{"formula": "LiAg₂PuO₄", "sg": "No. 10", "xc": "r2SCAN shifted to the HSE06 gap", "long-wavelength refractive index": 2.26, "high-frequency dielectric constant": 5.12, "refractive index n (λ = 589 nm)": 2.38, "birefringence in the long-wavelength limit": 0.266, "optical birefringence at 589 nm": 0.305, "direct-transition absorption onset at α = 1 × 10⁴ cm⁻¹ [eV]": 3.04}